DFT results

crystal & system & functional & remark & result \\
\hline
free-standing (100) film of 6 cation layers cut from body-centred tetragonal (P42/mnm) ZnO & Miller indices referred to a 5.5 × 5.5 × 3.3 Å cell, clean surface & one-shot HSE06 on r2SCAN+rVV10 orbitals and geometries & not checked against measurements; the k-mesh can miss a band edge & ionisation potential averaged over the two faces 6.95 eV; electron affinity χ (two-surface average) 4.33 eV; computed E$_g$ (counting any surface states) 2.61 eV \\
freestanding (100)-oriented Hf$_{0.5}$Zr$_{0.5}$O$_2$ thin film 6 cation layers thick, cut from the ferroelectric orthorhombic Pca2_1 phase & polar c axis, layer-by-layer Hf/Zr ordering, 3 adsorbed H$_2$O per face per 26 Å² surface unit cell & HSE06 on r2SCAN+rVV10 geometries & not checked against measurements; some molecules are loosely bound and turn easily; sensitive to the arrangement of H; the k-mesh can miss a band edge & ionization energy at the positive polar face 6.13 eV; ionization energy of the negative polar surface 7.46 eV; E$_{vac}$ − E$_{CBM}$ at the positive polar face 0.70 eV; electron affinity of the negative polar surface 2.03 eV; computed E$_g$ (counting any surface states) 5.43 eV \\
6-cation-layer free-standing (0001) slab of hexagonal wurtzite AlN (P63mc) & 2×2 lateral supercell (A = 33 Å²), F⁻ anions added on the positive polar face and H⁺ cations on the negative one, 3 per face & r2SCAN+rVV10 & the same calculation in HSE06 missed its lab check; sensitive to the arrangement of H; the k-mesh can miss a band edge & bulk-referenced ionization potential of the positively polarized surface 9.64 eV; ionization energy from the bulk VBM at the negative polar surface 4.26 eV \\
slab model of the monoclinic HfO$_2$ (010) surface (P21/c, free-standing, 5 cation layers) & without adsorbed species & HSE06 on r2SCAN+rVV10 geometries & this method missed its lab check; it may have no barrier to the lower form; only metastable; the k-mesh can miss a band edge & IE from the bulk valence band edge (higher-E$_{vac}$ face) 9.02 eV; ionization energy from the bulk VBM at the surface with the lower vacuum level 8.93 eV \\
isolated Al$_2$O$_3$(001) slab of 6 cation layers built from the θ phase (C2/m) & 2 HF adsorbed per side per 34 Å², (2×1) surface unit cell, indices of the 11.8 × 2.9 × 5.6 Å bulk cell & r2SCAN+rVV10 & the same calculation in HSE06 missed its lab check; sensitive to the arrangement of H; the k-mesh can miss a band edge & ionization energy (IE) from the bulk VBM to the mean vacuum level of the two faces 8.22 eV \\
freestanding ZrO$_2$ membrane with (112) faces and 8 cation layers, derived from the tetragonal P42/nmc polymorph & bare surfaces, 1 × 2 lateral supercell, indices for lattice parameters 3.6, 3.6 and 5.2 Å & one-shot HSE06 on r2SCAN+rVV10 orbitals and geometries & not checked against measurements; it may have no barrier to the lower form; only metastable; the k-mesh can miss a band edge & IE (higher-E$_{vac}$ face) 6.95 eV; ionization potential (IP) at the face with the lower vacuum level 6.63 eV; electron affinity χ on the side with the higher vacuum level 2.09 eV; E$_{EA}$ on the low-vacuum-level side of the slab 1.77 eV; computed E$_g$ (counting any surface states) 4.86 eV \\
10-cation-layer free-standing (11$\bar{2}$0) slab of hexagonal wurtzite GaN (P63mc) & 3 HF(ads) per side per cell, cell area 29 Å² & r2SCAN+rVV10 & not checked against measurements; some molecules are loosely bound and turn easily; sensitive to the arrangement of H; the k-mesh can miss a band edge & IE (higher-E$_{vac}$ face) 7.85 eV; ionization potential (IP) at the face with the lower vacuum level 6.59 eV; electron affinity χ on the side with the higher vacuum level 5.18 eV; E$_{EA}$ on the low-vacuum-level side of the slab 3.92 eV; computed E$_g$ (counting any surface states) 2.67 eV \\
freestanding (001)-oriented ZrO$_2$ thin film 6 cation layers thick, cut from the ferroelectric orthorhombic Pca2_1 phase & polarization along c, 1×2 surface cell, positive and negative polar surfaces bearing 2 OH⁻ and 2 H⁺ respectively, Al-doped (2 on Zr sites, with 1 O vacancy, per 53 Å² cell), dopants in the surface cation layer on the negative side & r2SCAN+rVV10 & not checked against measurements; includes a lasting rearrangement of the host; sensitive to the arrangement of H; the k-mesh can miss a band edge & ionization energy at the positive polar face 6.71 eV; ionization energy of the negative polar surface 6.82 eV; E$_{vac}$ − E$_{CBM}$ at the positive polar face 2.66 eV; electron affinity of the negative polar surface 2.76 eV; computed E$_g$ (counting any surface states) 4.05 eV \\
substrate-free film of 6 cation layers cut parallel to (100) from crystalline SnO$_2$ of the α-PbO$_2$ structure type (Pbcn) & Miller indices referred to a 4.7 × 5.7 × 5.2 Å cell, clean surface & one-shot HSE06 on r2SCAN+rVV10 orbitals and geometries & not checked against measurements; the k-mesh can miss a band edge & ionisation potential averaged over the two faces 9.13 eV \\
a free-standing (001) film of 10 cation layers cut from rutile (P42/mnm) TiO2 & 2×2 cell, with 2 × (O replaced by 2 F) on each face per 84 Å² cell & one-shot HSE06 on r2SCAN+rVV10 orbitals and geometries & not checked against measurements; the k-mesh can miss a band edge & ionisation potential averaged over the two faces 8.51 eV \\